Simulation summary

Q: What does PBE0-D3(BJ)//ωB97X-D3(BJ) give for the gas-phase dissociative electron attachment e⁻ + SnCl(OMe) → SnCl + OCH3⁻ (remark: not checked against measurements)?
A: The thermochemical threshold energy at 0 K is 1.89 eV.

Task: estimate the ωB97M-V//ωB97X-D3(BJ) result for the dipolar dissociation (DD) channel e⁻ + CBrI → Br⁻ + [CI]⁺ + e⁻ (gas phase) (remark: not checked against measurements).
Answer: thermochemical threshold energy at 0 K 8.00 eV

Task: estimate the CCSD(T)//ωB97X-D3(BJ) result for the dipolar dissociation (DD) channel e⁻ + RhBr4 → Br⁻ + [RhBr3]⁺ + e⁻ (gas phase) (remark: not checked against measurements; a ground state's spin is unsure).
Answer: thermochemical threshold energy at 0 K 7.78 eV

Q: What does CCSD(T)//ωB97X-D3(BJ) give for the gas-phase dissociative ionization e⁻ + Si2H5(NiPr2) → SiH3SiH2N(CH(CH3)2)CHCH3⁺ + CH3 + 2 e⁻ (parent molecule: (diisopropylamino)disilane) (remark: not checked against measurements)?
A: The thermochemical threshold energy at 0 K is 8.47 eV.

Q: What does PBE0-D3(BJ)//ωB97X-D3(BJ) give for the dipolar dissociation (DD) channel e⁻ + InH2Br → Br⁻ + [InH2]⁺ + e⁻ (gas phase) (remark: not checked against measurements)?
A: The thermochemical threshold energy at 0 K is 7.10 eV.

Task: estimate the B2GP-PLYP-D3(BJ)//ωB97X-D3(BJ) result for the gas-phase ion-pair formation e⁻ + BMe(OEt) → B(OEt)⁺ + CH3⁻ + e⁻ (remark: not checked against measurements).
Answer: thermochemical threshold energy at 0 K 11.04 eV

Task: estimate the r2SCAN-D4//ωB97X-D3(BJ) result for the gas-phase ion-pair formation e⁻ + SbS → Sb⁺ + S⁻ + e⁻ (remark: not checked against measurements; an atom's spin-orbit lowering may be too small).
Answer: thermochemical threshold energy at 0 K 10.46 eV

Task: estimate the PBE0-D3(BJ)//ωB97X-D3(BJ) result for the gas-phase dissociative electron attachment e⁻ + GeCl3Br → GeCl2Br⁻ + Cl (remark: not checked against measurements).
Answer: thermochemical threshold energy at 0 K -0.08 eV

Q: What does B2GP-PLYP-D3(BJ)//ωB97X-D3(BJ) give for the gas-phase dissociative ionization e⁻ + TiF4(CO) → TiF4⁺ + CO + 2 e⁻ (remark: not checked against measurements)?
A: The thermochemical threshold energy at 0 K is 14.56 eV.

Q: What does ωB97M-V//ωB97X-D3(BJ) give for the gas-phase dissociative electron attachment e⁻ + GaMe2(OPh) → GaMe2 + OPh⁻ (remark: not checked against measurements)?
A: The thermochemical threshold energy at 0 K is 1.26 eV.

Q: What does CCSD(T)//ωB97X-D3(BJ) give for the gas-phase ion-pair formation e⁻ + SiF2(NEtMe) → SiF(NEtMe)⁺ + F⁻ + e⁻ (remark: not checked against measurements)?
A: The thermochemical threshold energy at 0 K is 9.88 eV.

Q: What does r2SCAN-D4//ωB97X-D3(BJ) give for the gas-phase dissociative electron attachment e⁻ + PhCF3 → C7H5F2⁻ (SMILES F[C](F)c1ccccc1) + F (parent molecule: trifluoromethylbenzene) (remark: not checked against measurements)?
A: The thermochemical threshold energy at 0 K is 3.97 eV.

Task: estimate the PBE0-D3(BJ)//ωB97X-D3(BJ) result for the gas-phase dissociative electron attachment e⁻ + SnMeBr → SnBr + CH3⁻ (remark: not checked against measurements).
Answer: thermochemical threshold energy at 0 K 2.36 eV

Task: estimate the B2GP-PLYP-D3(BJ)//ωB97X-D3(BJ) result for the gas-phase dissociative ionization e⁻ + MgCl(NEt2) → MgCl + NEt2⁺ (rearranged) + 2 e⁻ (remark: not checked against measurements).
Answer: thermochemical threshold energy at 0 K 8.08 eV

Task: estimate the PBE0-D3(BJ)//ωB97X-D3(BJ) result for dissociative ionization of gaseous B(CF3)2 by electron impact to give B(CF3) + CF3⁺ + 2 e⁻ (remark: not checked against measurements).
Answer: thermochemical threshold energy at 0 K 12.54 eV

Task: estimate the r2SCAN-D4//ωB97X-D3(BJ) result for the gas-phase ion-pair formation e⁻ + SnCp(OH) → SnCp⁺ + OH⁻ + e⁻ (remark: not checked against measurements).
Answer: thermochemical threshold energy at 0 K 7.57 eV